Sr2AgMg (space group Amm2) by HSE06 (remark: doubtful: it relaxed to a cell whose proportions differ from the given one's by over 8%) => theoretical band gap 0.00 eV
Bi2Te3-type diindium tritelluride, +4.5% [11-20] uniaxial strain, lateral dimensions fixed by optB88-vdW => theoretical band gap 0.00 eV; vs observed: unstrained In2Te3 (high-temperature, sphalerite, F-43m): band gap = 1.04 eV (298 K)
BaNbAuAs2 (space group I-4m2) by HSE06 => theoretical band gap 0.00 eV
AlHf5 (space group Cmmm, no. 65) by HISS => theoretical band gap 0.00 eV
Ca2SnSe3 (space group P-3m1) by HSE06 => theoretical band gap 1.88 eV
Ba2CaH6 (space group Fm-3m) by DD-RSH-CAM => theoretical band gap 4.02 eV
PtNb2 (space group I4/mcm, no. 140), under 9 GPa pressure by WC => theoretical band gap 0.00 eV; vs observed: PtNb2 (P42/mnm) at ambient pressure: band gap = 0 eV (a metal, no gap)
CuIr (space group P4mm, no. 99) by r2SCAN+SOC => theoretical band gap 0.00 eV
TaRhSn (space group F-43m) by QSGW => theoretical band gap 1.59 eV
Al4Cu5Ta (space group P4/mmm, no. 123), fixed TaRu5Al4 cell by HSE06 => theoretical band gap 0.00 eV
GaAlIn2As2Sb2 (space group Pm, no. 6), (001)-plane biaxial strain: +1.5% by LDA => theoretical band gap 0.00 eV
Sc2Se (space group I4/mmm) by LDA => theoretical band gap 0.00 eV